FeRhZr₂ [Cmmm, #65] was studied in MACE-MPA-0 (machine-learned potential), where its ΔE_f equals -0.49 eV atom⁻¹. HgCoS2 [P63/mmc] was studied in DFT (r2SCAN), where its calculated bandgap energy equals 0.00 eV. BiCs₂I₆In [R-3, #148] was studied in DFT-PBEsol (remark: without LO-TO splitting), where its maximum zone-center phonon frequency (no LO-TO splitting) equals 111 1/cm. Within DFT-PBEsol, CrNbO₆Sr₂ [C2/m, #12] (↑↓↑↓ spin stacking of (110) planes) is found to have a density ρ of 5.760 g cm⁻³ and a mean nearest-neighbour distance of 2.083 Å. Within MS2, Ca2Ir3As4 [P4mm] (-0.75% uniaxial strain along [001]) is found to have a calculated bandgap energy of 0.00 eV. Within hybrid DFT (HSE06), SrCa3O4 [Pm-3m] is found to have a cell volume per atom of 14.8 Å³ per atom. Within GAM, Ag₂Cu₄In₃PdSn₂ [Pm, #6] is found to have a mean density of states in a window of roughly ±0.4 eV centred on E_F of 0.351 states/eV per atom. GeSb6S10 [R-3m] (-3% biaxial strain in the (0001) plane) was studied in rev-vdW-DF2, where its energy difference ΔE with respect to the unstrained lattice equals 15.45 meV per atom and its average in-plane stress (tensile positive) equals -3.522 GPa. Within optB88-vdW, Nb₃Ru₄Sn [R-3m, #166] (remark: doubtful: the average over energy may be far from the value at the Fermi level itself, and can even change the other way) is found to have a mean density of states in a window of roughly ±0.2 eV centred on E_F of 1.209 states/eV per atom. Within DFT (LDA), 1T-zirconium disulphide is found to have a VRH shear modulus G of 31.74 GPa, a Young's modulus E in the Hill approximation of 77.31 GPa, a c11 of 152.4 GPa, a c12 of 30.00 GPa and a c13 of 11.45 GPa. Co₃CuHf₈ [C222, #21] was studied in r2SCAN-L (remark: doubtful: it includes the strain energy of another functional's geometry), where its ΔE_f equals -0.21 eV atom⁻¹. Within r2SCAN+D3(BJ)-ATM+SOC, Ir₂Nb₃Ti₃ [Pmm2, #25] is found to have a ΔE_f of -0.59 eV atom⁻¹. Co₆MoTi₅ [Cmmm, #65] was studied in DFT (r2SCAN), where its net magnetic moment μ equals 0.62 μB per atom. As₇BiS₁₂ [Pm, #6] (-1.6% biaxial strain parallel to (010)) was studied in r2SCAN+rVV10, where its calculated bandgap energy equals 1.07 eV. Within GW (G0W0 from r2SCAN), Cd₂Pb₃S₃Se₂ [Imm2, #44] is found to have a calculated bandgap energy of 1.49 eV. CuGdSTe [R-3m, #166] (uniaxial [0001] strain of +1%) was studied in PET-OMat-S (machine-learned potential), where its cell volume per atom equals 24.4 Å³ per atom.